Compound & Space group & System & Method & Atomic volume [Å^3/atom] \\
\hline
MoTa2Se4Te2 & P3m1 & under uniaxial strain of -3.6% in the [11-20] direction & rVV10 & 24.2 \\